First-principles data

Within r2SCAN+rVV10, the band of the bend of CH bonded to two C and Mo (the 5th highest in wavenumber of 6 such; one mode per cell) at the reacting site after the step aniline → NHPh* + H* (aniline dissociates at a bond to H) on clean Mo(110) surface (in-plane cell area of 1.1 nm²) (remark: the product may have lower forms) is found to have an assigned motion's contribution to the vibrational band of 55 %.

Within r2SCAN+rVV10, the band of the Hf-O stretch of O bonded to three Hf and Si (mixed with the skeletal bend at Si bonded to two Cl, two O and Si; one mode per cell) at the reacting site after the step O-H* + Si2Cl6 → O-Si(SiCl3)Cl2* + HCl (SiCl3 = trichlorosilyl) on hydroxylated monoclinic HfO2(-111), with 2.3 terminal OH and 2.3 bridging OH per nm² (1.3 nm² cell) (remark: the product may have lower forms; less sure, as it couples to atoms that were held) is found to have an assigned motion's contribution to the vibrational band of 41 %.

Within r2SCAN+rVV10, the band of the symmetric stretch of H bonded to Ge and Si (one mode per cell) at the reacting site after the step Ge2H6(g) → Ge2H5* + H* (at the two atoms of one dimer (bare Ge and bare Ge)) on clean Si(001)-2×1 (2.4 nm² cell) (remark: the product may have lower forms) is found to have an assigned motion's contribution to the vibrational band of 80 %.

The band of the La-O stretch of O bonded to Hf and three La (the higher in wavenumber of 2 such; one mode per cell) at the reacting site after the step O-H* + O-HfCl3* → (O)2HfCl2* + HCl (earlier: HfCl4 binds at O-H and loses Cl as HCl) on hydroxylated hexagonal La2O3(0001), with 10.0 OH per nm² (1.2 nm² cell) was studied in r2SCAN+rVV10 (remark: one of several forms of this termination; the product may have lower forms; less sure, as it couples to atoms that were held), where its assigned motion's contribution to the vibrational band equals 24 %.